## InAl₃As₄ (indium aluminum arsenide) (P4̄3m, No. 215), magnesium atom occupying an aluminum lattice site, alloy with ordered site occupancies
DD-RSH-CAM results
distance from the Mg atom to its nearest neighbour, As (charge 0): 2.55 Å
displacement of the Mg atom from the lattice site (charge 0): 0.04 Å